First-principles data

* RuNi2U [No. 123]: r2SCAN meta-GGA imaginary part of the dielectric constant due to interband transitions at 3 eV 38, imaginary part of the dielectric constant due to interband transitions at 5 eV 16
* Zn2AuAg4 [No. 55]: r2SCAN meta-GGA imaginary part of the dielectric constant due to interband transitions at 0.5 eV 103, imaginary part of the dielectric constant due to interband transitions at 0.75 eV 30, imaginary part of the dielectric constant due to interband transitions at 1 eV 18, imaginary part of the dielectric constant due to interband transitions at 1.25 eV 16, imaginary part of the dielectric constant due to interband transitions at 1.5 eV 23, imaginary part of the dielectric constant due to interband transitions at 2 eV 11
* Cu2Ni4Y3 [No. 12]: r2SCAN meta-GGA imaginary part of the dielectric constant due to interband transitions at 3 eV 12, imaginary part of the dielectric constant due to interband transitions at 5 eV 5.8
* MgNiIn [P21/m]: r2SCAN meta-GGA imaginary part of the dielectric constant due to interband transitions at 3 eV 15, imaginary part of the dielectric constant due to interband transitions at 5 eV 5.5
* Ru3WTa4 [No. 139]: r2SCAN meta-GGA imaginary part of the dielectric constant due to interband transitions at 0.5 eV 89, imaginary part of the dielectric constant due to interband transitions at 0.75 eV 37, imaginary part of the dielectric constant due to interband transitions at 1 eV 23, imaginary part of the dielectric constant due to interband transitions at 1.25 eV 21, imaginary part of the dielectric constant due to interband transitions at 1.5 eV 23, imaginary part of the dielectric constant due to interband transitions at 2 eV 29
* AgHfY2 [No. 123]: r2SCAN meta-GGA imaginary part of the dielectric constant due to interband transitions at 0.5 eV 27, imaginary part of the dielectric constant due to interband transitions at 0.75 eV 30, imaginary part of the dielectric constant due to interband transitions at 1 eV 40, imaginary part of the dielectric constant due to interband transitions at 1.25 eV 39, imaginary part of the dielectric constant due to interband transitions at 1.5 eV 30, imaginary part of the dielectric constant due to interband transitions at 2 eV 18
* InRu4Hf5 [No. 123]: r2SCAN meta-GGA imaginary part of the dielectric constant due to interband transitions at 3 eV 18, imaginary part of the dielectric constant due to interband transitions at 5 eV 14
* PtMg2Si2 [No. 12]: r2SCAN meta-GGA imaginary part of the dielectric constant due to interband transitions at 0.5 eV 54, imaginary part of the dielectric constant due to interband transitions at 0.75 eV 28, imaginary part of the dielectric constant due to interband transitions at 1 eV 20, imaginary part of the dielectric constant due to interband transitions at 1.25 eV 15, imaginary part of the dielectric constant due to interband transitions at 1.5 eV 15, imaginary part of the dielectric constant due to interband transitions at 2 eV 16
* Zr3AlC2 MAX phase [P63/mmc]: r2SCAN meta-GGA imaginary part of the dielectric constant due to interband transitions at 0.5 eV 38, imaginary part of the dielectric constant due to interband transitions at 0.75 eV 30, imaginary part of the dielectric constant due to interband transitions at 1 eV 21, imaginary part of the dielectric constant due to interband transitions at 1.25 eV 18, imaginary part of the dielectric constant due to interband transitions at 1.5 eV 17, imaginary part of the dielectric constant due to interband transitions at 2 eV 15
* Zn3Au2Ca2 [No. 12]: r2SCAN meta-GGA imaginary part of the dielectric constant due to interband transitions at 0.5 eV 82, imaginary part of the dielectric constant due to interband transitions at 0.75 eV 66, imaginary part of the dielectric constant due to interband transitions at 1 eV 49, imaginary part of the dielectric constant due to interband transitions at 1.25 eV 31, imaginary part of the dielectric constant due to interband transitions at 1.5 eV 17, imaginary part of the dielectric constant due to interband transitions at 2 eV 13
* Pt5GeSb [No. 123]: r2SCAN meta-GGA imaginary part of the dielectric constant due to interband transitions at 3 eV 15, imaginary part of the dielectric constant due to interband transitions at 5 eV 7.4
* NaHg5 [Cmmm]: r2SCAN meta-GGA imaginary part of the dielectric constant due to interband transitions at 3 eV 13, imaginary part of the dielectric constant due to interband transitions at 5 eV 1.8